DFT results

formula  system  method  remark  thermochemical threshold energy at 0 K [eV]
gas-phase dissociative electron attachment e⁻ + 2-C4F8 → CF3CFCF + CF3⁻  parent molecule: (E)-octafluoro-2-butene  B2GP-PLYP-D3(BJ)//ωB97X-D3(BJ)  not checked against measurements  2.69